Calculated properties

Compound & Symmetry & Method & Remark & Result & measured \\
\hline
LaAgAu & P-6m2 & DFT-r2SCAN & - & electrons per atom (filled shells, Au 5d) 9.6; band centre from the Fermi level (filled shells, Au 5d) -4.68 eV & - \\
C6O3N6 & P63/m & r²SCAN+rVV10 & - & electron effective mass 3.10 electron masses & - \\
α-dysprosium(III) sulfide & - & DFT-r2SCAN & - & electron density of states mass 0.38 m_e; effective density of conduction states at 300 K 5.8e+18 per cm³; distance to the next conduction band 0.64 eV; hole mass 0.85 m_e; hole density of states mass 2.0 m_e; effective density of valence states at 300 K 7.1e+19 per cm³ & - \\
CaIn2F8 & C2/m & DFT-r2SCAN & - & computed least direct gap slope with log volume -3.94 eV; hydrostatic bulk modulus 63.2 GPa & - \\
Cu2Ge3O8 & C2/m & DFT-r2SCAN & - & bulk modulus 164 GPa & - \\
Au2SnBi & R3m & r²SCAN+rVV10 & - & states at the Fermi level 0.43 per eV per atom & - \\
CrMoF5 & P21/c & r²SCAN+U & - & electron effective mass 4.80 electron masses & - \\
SrGa2Se4 & Cccm & r²SCAN+rVV10 & - & mean Bader charge (Sr) 1.56 e; mean Bader charge (Ga) 1.08 e; mean Bader charge (Se) -0.93 e & - \\
CrFeAl12 & Amm2 & DFT-r2SCAN & - & field gradient Vzz (Cr) 0.95 ×10²¹ V/m²; field gradient's asymmetry (Cr) 0.42; quadrupole coupling size (Cr) 3.43 MHz; highest NQR line (Cr) 1.76 MHz; field gradient Vzz (Fe) -1.91 ×10²¹ V/m²; field gradient's asymmetry (Fe) 0.67 & - \\
Ca2Rh4InGa3 & P-4m2 & DFT-r2SCAN & - & unscreened plasma energy of free electrons 3.64 eV; least unscreened plasma energy over polarisations 2.74 eV; lowest plasmon 12.80 eV; plasmonic quality −ε1/ε2 at 633 nm 0.46; sunlight absorbed by an opaque piece 36 %; daylight through a 10 nm film 29 % & - \\
Ti6BTe2 & P-62m & DFT-r2SCAN & - & states at Fermi level with spin-orbit coupling 1.08 per eV per atom & - \\
NiAs-type CrSb & P63/mmc & DFT-r2SCAN & - & largest spin moment within a sphere 3.23 μB; mean spin splitting in the top 1 eV of filled states 0.348 eV; mean spin splitting in the bottom 1 eV of empty states 0.26 eV; largest spin polarisation of a current 0.0 %; best other order less best altermagnet 79 meV per magnetic atom & ordered moment 2.7 μB (B8_1 (NiAs type), for Cr, given as 2S, below Neel point, neutron diffraction) \\
HfZr2N3 & Immm & DFT-r2SCAN & - & mean Bader basin volume (Hf) 11.0 Å³; mean Bader basin volume (Zr) 11.6 Å³; mean Bader basin volume (N) 12.4 Å³ & - \\
Y3Ni7B2 & R-3m & DFT-r2SCAN & - & permittivity at 633 nm (ε1) -2.5; permittivity at 633 nm (ε2) 19 & - \\
MgZrBi2 & P4/mmm & r²SCAN+rVV10 & - & mean Bader charge (Mg) 1.41 e; mean Bader charge (Zr) 0.97 e; mean Bader charge (Bi) -1.19 e & - \\
PtTi6N4 & Cmcm & DFT-r2SCAN & - & nearest neighbours (Ti–N) 2.01 Å; nearest neighbours (Pt–Ti) 2.53 Å & - \\
Ag3AmF7 & Cm & DFT-r2SCAN & - & energy above hull 20 meV/atom; cohesive energy 3.79 eV/atom; density 6.55 g/cm³; formation energy with spin-orbit coupling -2.270 eV/atom & - \\
LaNiCuZn2 & Imm2 & DFT-r2SCAN & - & field gradient Vzz (La) -2.92 ×10²¹ V/m²; field gradient's asymmetry (La) 0.99; quadrupole coupling size (La) 14.6 MHz; highest NQR line (La) 2.79 MHz; field gradient Vzz (Ni) -3.04 ×10²¹ V/m²; field gradient's asymmetry (Ni) 0.06 & - \\
Rb2PdMoS4 & Fddd & r²SCAN+rVV10 shifted to the HSE06 gap & - & refractive index at 589 nm (along a) 3.56; refractive index at 589 nm (along b) 2.40; refractive index at 589 nm (along c) 2.80 & - \\
KFeF4 & Cmcm & r²SCAN+U & - & hole mass (along a) 2.8 m_e; hole mass (along b) 5.6 m_e; hole mass (along c) 9.7 m_e & - \\
Ca2Au2SbAs & P3m1 & DFT-r2SCAN & metallic, and in good metals electrons carry most of the heat & bulk over shear modulus 1.99; longitudinal sound speed 3.54 km/s; transverse sound speed 1.94 km/s; mean sound speed 2.16 km/s; Debye temperature 224 K; minimum lattice thermal conductivity 0.50 W/(m K) & - \\
LaCuSn & F-43m & DFT-r2SCAN & - & absorption of a small sphere in water (400 to 700 nm) 13 μm²/μm³; absorption of a small sphere in water (700 to 1350 nm) 4.3 μm²/μm³ & - \\
WOF3 & P212121 & r²SCAN+U & - & nearest neighbours (W–O) 1.81 Å; nearest neighbours (W–F) 1.86 Å & - \\
YbMgAu & Pnma & DFT-r2SCAN & - & unscreened plasma energy of free electrons 3.56 eV; least unscreened plasma energy over polarisations 2.94 eV; lowest plasmon 4.52 eV; width of clear window above plasmon 0.00 eV; plasmonic quality −ε1/ε2 at 633 nm 0.68; sunlight absorbed by an opaque piece 30 % & - \\
Ca2Ni3CuGe4 & P-4m2 & DFT-r2SCAN & - & width of hyperbolic range 0.00 eV; mean interband ε2 from 800 to 2500 nm 35 & - \\
In5Sn2Bi & Pbam & DFT-r2SCAN & - & states at the Fermi level per eV per atom of its element (In 5s) 0.12; states at the Fermi level per eV per atom of its element (In 5p) 0.24; states at the Fermi level per eV per atom of its element (Sn 5s) 0.052; states at the Fermi level per eV per atom of its element (Sn 5p) 0.46; states at the Fermi level per eV per atom of its element (Bi 6s) 0.042; states at the Fermi level per eV per atom of its element (Bi 6p) 0.36 & - \\
Li3MgNi3O8 & P1 & r²SCAN+U shifted to the HSE06 gap & - & refractive index at 589 nm (nearly perpendicular to the ac plane) 2.47; refractive index at 589 nm (nearly perpendicular to the ab plane) 2.84; refractive index at 589 nm (at 3° from a) 2.89 & - \\
Sr2MnPd3Sb4 & P-4m2 & DFT-r2SCAN & - & mean Bader basin volume (Sr) 19.8 Å³; mean Bader basin volume (Mn) 16.0 Å³; mean Bader basin volume (Pd) 23.1 Å³; mean Bader basin volume (Sb) 28.2 Å³ & - \\
Ta2FeCo9 & P4/mmm & DFT-r2SCAN & - & plasma frequency 3.34 eV; rms Fermi velocity 3.36 ×10⁵ m/s; resistivity times mean free path 16.8 ×10⁻¹⁶ Ω m²; lowest plasma frequency 2.67 eV; highest plasma frequency 3.63 eV; resistivity times mean free path along best axis 13.6 ×10⁻¹⁶ Ω m² & - \\
Ti4PtIn & C2/m & DFT-r2SCAN & - & colour CIELAB (L*) 79; colour CIELAB (a*) 0.00; colour CIELAB (b*) 4; colour CIELAB (C*) 4 & - \\
Hf3V8Mo & R3m & DFT-r2SCAN & - & electrons per atom (filled shells, Hf 5d) 3.1; band centre from the Fermi level (filled shells, Hf 5d) -1.30 eV; electrons per atom (filled shells, V 3d) 4.0; band centre from the Fermi level (filled shells, V 3d) -1.12 eV; electrons per atom (filled shells, Mo 4d) 5.3; band centre from the Fermi level (filled shells, Mo 4d) -1.53 eV & - \\
Sc7Rh2Bi2 & Imm2 & DFT-r2SCAN & - & mean Bader charge (Sc) 1.37 e; mean Bader charge (Rh) -3.08 e; mean Bader charge (Bi) -1.73 e & - \\